## Ti3Fe5RuSi3 (#44)
RPA@r²SCAN results
E_mix (ref. TiFe2Si and TiRu2Si, both Fm-3m): 22.49 meV atom⁻¹